DFT results

[rev-vdW-DF2] amorphous SiO2 surface carrying 4.1 × 10¹⁴ OH/cm², band of the Si-O stretch of OH bonded to Si (the lower in wavenumber of 2 such; one mode per cell) at the reacting site after the step O-H* + Hf(NEtMe)4 → O-Hf(NEtMe)3* + HNEtMe, in-plane cell area of 1.5 nm² (remark: one small patch, and a learned potential made the glass; the product may have lower forms): ⟨d⟩ of the stretching bonds = 1.639 Å